crystal, space group, case, method, softest optical mode frequency at q = 0 (negative if unstable) [cm⁻¹], directionally averaged lattice thermal conductivity κL at 300 K [W/m-K], 300 K lattice thermal conductivity (LTC) transverse to the c axis [W/m-K], κL along the c axis at 300 K [W/m-K], average κL at 300 K (isotopically pure) [W/m-K]
Al6As5Sb, P-4m2, at 1 GPa, PBEsol, 52.16, 32.76, 37.42, 23.45, 32.96